With vdW-DF-cx, we obtain for Y4Au3Zn (space group #123) a density of states N(E) averaged over approximately EF ± 0.2 eV of 0.625 states/eV per atom.
Calculations on a (1 0 0) slab of SrZnIn2Sn (space group #107) (4.7 Å film) with r2SCAN+D3(BJ) yield a surface energy of 0.73 J m-2.
With DFT-PBEsol, we obtain for a (1 0 0) slab of In2TeS4 (space group #87) (3.6 Å film) a surface energy of 0.45 J m-2.
Calculations on Pt5InGe (space group #123) with DFT-PBEsol yield a density of states N(E) averaged over approximately EF ± 0.4 eV of 0.473 states/eV per atom.
Calculations on Au_Ir (next to 3 Co and 9 Ir) in Ir3Co (space group #12) (1 in 27) with PET-OMat-S (machine-learned potential) yield a substitution energy E_sub of 1.08 eV.
Calculations on a (1 1 0) slab of BaPdGe (space group #198) (14.3 Å film) with HISS yield a density of states N(E) averaged over approximately EF ± 0.2 eV of 0.255 states/eV per atom.
With EAM (force field), we obtain for MgPtNiAl (space group #216) a lowest zone-centre optic mode frequency (negative when imaginary) of 116.6 cm⁻¹.
With optB88-vdW, we obtain for a neutral Se vacancy (site 3 of 3) in Zr2TiSe6 (space group P-3m1) (36-atom cell, from the pure elements) (remark: doubtful: it includes the strain energy of another functional's geometry) an E_f of 3.39 eV.